formula & system & theory & r(H–N) for the bond formed, product structure [Å] \\
\hline
bare TiN(100) slab & reaction Mo(PhEt)2 → C16H19Mo* + H* (by C-H scission, with the H going to the surface's N; Mo(PhEt)2 = bis(ethylbenzene)molybdenum), supercell area of 1.16 nm² & r2SCAN+rVV10 & 1.04 \\